Calculated properties

hydrogenated a-SiCN containing 39 atom % H (Si36N22C28H54 supercell), reaction Si-H + CH3OH → Si-OCH3 + H2 of one molecule with one Si-H bond, at one 1.49 Å bond picked for a low transition state, with the attacked Si bonded to 1 H, 2 N and 1 C, and the leaving H to 1 Si, before the molecule comes by r2SCAN+rVV10 (remark: the glass is a bond-switching model) => Bader charge of the attacked Si 2.89 e, Bader charge of the leaving H -0.69 e
CH2-bridged OSG (SiCOH) with CH2 at 25% of the bridging sites (modeled as Si32C16O48H32), reaction Si-O + NH3 → Si-NH2 + H-O of one molecule with one Si-O bond, product state for one 1.62 Å Si–O bond chosen for a low-energy transition state, attacked Si bonded to 4 O, leaving O bonded to 2 Si with a bond angle of 162° by r2SCAN+rVV10 (remark: the glass is a bond-switching model) => Bader charge of the attacked Si 3.23 e, Bader charge of the leaving O -1.50 e, Bader charge of the molecule's N -1.67 e, Bader charge of the transferred H 0.68 e
hydrogenated amorphous silicon-carbon alloy (a-SiC:H) with 42 at.% H (model composition Si40C44H60), reaction Si-H + HCl → Si-Cl + H2 of one molecule with one Si-H bond, at one 1.48 Å bond picked as typical, with the attacked Si bonded to H at 1.48, C at 1.85, C at 1.87 and C at 1.89 Å, and the leaving H to 1 Si, before the molecule comes by r2SCAN+rVV10 (remark: the glass is a bond-switching model) => Bader charge of the attacked Si 2.75 e, Bader charge of the leaving H -0.66 e
Si27C18O45H54 model of porous organosilicate glass (SiCOH) with two methyls for every three silicon atoms, reaction Si-CH3 + H2O → Si-OH + CH4 of one molecule with one Si-CH3 bond, product of attack on Si (linked to 3 O, 1 C) with C leaving (linked to 3 H, 1 Si, at 111°/111°/112° to the bond), for one representative linkage of 1.84 Å by r2SCAN+rVV10 (remark: the glass is a bond-switching model) => Bader charge of the attacked Si 3.26 e, Bader charge of the molecule's O -1.44 e
H-containing amorphous SiOCN (11 at.% H, simulated as Si40O40N18C10H14), reaction Si-C + H2O → Si-OH + H-C of one molecule with one Si-C bond, product formed by breaking one 1.98 Å Si-C bond singled out for a low TS, attacked Si center bearing 3 O and 1 C, outgoing C attached to 2 H and 2 Si with its other bonds 101°, 102° and 140° from the one that breaks by r2SCAN+rVV10 (remark: the glass is a bond-switching model) => Bader charge of the attacked Si 3.25 e, Bader charge of the leaving C -0.75 e, Bader charge of the molecule's O -1.44 e, Bader charge of the transferred H 0.09 e
organosilicate glass (SiCOH) with one methyl group to each Si (modelled as Si22C22O33H66), reaction Si-O + HF → Si-F + H-O of one molecule with one Si-O bond, at one 1.63 Å bond picked as typical, with the attacked Si bonded to 3 O and 1 C, and the leaving O to 2 Si at an angle of 148° to the bond, at the transition state by r2SCAN+rVV10 (remark: the glass is a bond-switching model; a higher saddle may lie on the way) => Bader charge of the attacked Si 3.14 e, Bader charge of the leaving O -1.56 e, Bader charge of the molecule's F -0.82 e, Bader charge of the transferred H 0.69 e
amorphous Si2N2O network, reaction Si-O + HBr → Si-Br + H-O of one molecule with one Si-O bond, unreacted molecule next to one representative bond, d(Si–O) = 1.64 Å, ∠Si–O–Si = 126°, attacked Si bound to 1 O + 3 N, leaving O to 2 Si by r2SCAN+rVV10 (remark: a learned potential made the glass) => Bader charge of the attacked Si 3.12 e, Bader charge of the leaving O -1.64 e, Bader charge of the molecule's Br -0.14 e, Bader charge of the transferred H 0.19 e
amorphous SiO2 of ordinary density, built by bond switching, reaction Si-O + HF → Si-F + H-O of one molecule with one Si-O bond, at one 1.62 Å bond picked for a low transition state, with the attacked Si bonded to 4 O, and the leaving O to 2 Si at an angle of 122° to the bond, in the product by r2SCAN+rVV10 (remark: the glass is a bond-switching model; the attacked bond doesn't fully break) => Bader charge of the attacked Si 3.28 e, Bader charge of the leaving O -1.53 e, Bader charge of the molecule's F -0.86 e, Bader charge of the transferred H 0.71 e
silicon oxycarbide (amorphous, 9 at% C, 0 at% H, model formula Si42C10O64), reaction Si-C + HF → Si-F + H-C of one molecule with one Si-C bond, at one 1.98 Å bond picked for a low product, with the attacked Si bonded to 3 O and 1 C, and the leaving C to 4 Si at angles of 108°, 108° and 120° to the bond, in the product by r2SCAN+rVV10 (remark: the glass is a bond-switching model) => Bader charge of the attacked Si 3.26 e, Bader charge of the leaving C -2.16 e, Bader charge of the molecule's F -0.87 e, Bader charge of the transferred H 0.07 e
hydrogenated amorphous silicon nitride (SiN:H) with 20% H (modelled as Si44N62H26), reaction Si-H + HBr → Si-Br + H2 of one molecule with one Si-H bond, at one 1.47 Å bond picked as typical, with the attacked Si bonded to 1 H and 3 N, and the leaving H to 1 Si, before the molecule comes by r2SCAN+rVV10 (remark: the glass is a bond-switching model) => Bader charge of the attacked Si 2.98 e, Bader charge of the leaving H -0.68 e
Si30C10O55H30 supercell representing OSG (SiCOH) with 1 terminal methyl per 3 Si, reaction Si-O + NH3 → Si-NH2 + H-O of one molecule with one Si-O bond, one 1.63 Å bond in a 126° Si–O–Si bridge, selected for low TS energy, attacked Si center bearing 4 O, leaving O shared by 2 Si, evaluated prior to the molecule's arrival by r2SCAN+rVV10 (remark: the glass is a bond-switching model) => Bader charge of the attacked Si 3.26 e, Bader charge of the leaving O -1.63 e
amorphous ZrSiO4 network, reaction Si-O + H2O → Si-OH + H-O of one molecule with one Si-O bond, at one 1.64 Å bond picked for a low transition state, with the attacked Si bonded to 4 O, and the leaving O to 1 Si and 2 Zr at angles of 100° and 137° to the bond, at the transition state by r2SCAN+rVV10 (remark: a learned potential made the glass; other bonds change too; the highest of 2 saddles; the attacked bond doesn't fully break) => Bader charge of the attacked Si 3.22 e, Bader charge of the leaving O -1.49 e, Bader charge of the molecule's O -1.30 e, Bader charge of the transferred H 0.65 e
silicon (amorphous, hydrogenated, 10 at.% H, cell formula H12Si108), reaction Si-Si + NH3 → Si-NH2 + H-Si of one molecule with one Si-Si bond, at one 2.49 Å bond picked for a low transition state, with the attacked Si bonded to 4 Si, and the leaving Si to 4 Si at angles of 82°, 111° and 132° to the bond, before the molecule comes by r2SCAN+rVV10 (remark: a learned potential made the glass) => Bader charge of the attacked Si -0.03 e, Bader charge of the leaving Si -0.03 e